First-principles data

Co2Pd3Ni4 (space group C2/m), (110) surface, 10.2 Å film
functional: SevenNet-0 (machine-learned potential)
surface energy: 1.8 J/m2

Hf5Ti5Ge6 (space group Amm2, No. 38), neutral interstitial O, relative to the pure elements, supercell of 32 atoms
functional: HSE06
remark: doubtful: it includes the strain energy of another functional's geometry
formation energy: -5.3 eV

FeSi-type OsSi (space group P213)
functional: WC
onset of strong absorption (10 per μm): 1.073 eV
reflectance at 589 nm: 44.63 %
refractive index at 589 nm: 4.266
extinction coefficient at 589 nm: 1.758
refractive index at 193 nm: 3.240
extinction coefficient at 193 nm: 2.334

silyl rubidium (RbSiH3) (space group P2_1/m, No. 11), (001) face, 13.2 Å thin film
functional: HISS+SOC
calculated band gap: 3.2 eV

Ca5Pd4Ag (space group P4/mmm, No. 123), (110) face, 7.4 Å thin film
functional: HSE12s
remark: doubtful: it includes the strain energy of another functional's geometry
surface energy: 0.7 J/m2

Co2PdNi4 (space group R-3m), (11-20) surface, 5.0 Å film
functional: r2SCAN+rVV10
remark: doubtful: it includes the strain energy of another functional's geometry
surface energy: 2.5 J/m2

PdNb2S6 (space group C2/m, No. 12)
functional: HSE06+D3(BJ)
density of states within about 0.4 eV of the Fermi level: 0.083 states/eV per atom

PtAu3 (space group P4/mmm, No. 123), (110) face, 8.1 Å thin film
functional: r2SCAN+rVV10
density of states within about 0.2 eV of the Fermi level: 0.394 states/eV per atom

FeAuZn (space group P4/nmm, No. 129), (101) face, 11.3 Å thin film
functional: r²SCAN
surface energy: 1.4 J/m2

Ag2Al (space group C2/c, No. 15), (001) face, 11.5 Å thin film
functional: r2SCAN+SOC
work function: 4.7 eV

Hf2Ru6C (space group Fm-3m), (111) surface, 18.3 Å film
functional: MS1
density of states within about 0.2 eV of the Fermi level: 0.955 states/eV per atom

Hf3Ti2TaN6 (space group C2/m, No. 12)
functional: PET-MAD-S 1.6 (machine-learned potential)
bulk modulus: 239 GPa

Ba8Zn4N4SbAs2P (space group Cm)
functional: PBEsol
remark: doubtful
hole mass (harmonic mean over directions): 0.264 m_e

Y4RuCu2Zn (space group R-3m, No. 166)
functional: r²SCAN
lattice constant a: 4.917 Å
lattice constant c: 23.98 Å

kesterite CZGeS (space group I-4, No. 82), Ga atom occupying a Ge lattice site, 1/4 substitution
functional: PBEsol
substitution energy: -0.6 eV

MgLa2Co2 (space group C2/m, No. 12), (010) face, 11.4 Å thin film
functional: r²SCAN
density of states within about 0.2 eV of the Fermi level: 0.802 states/eV per atom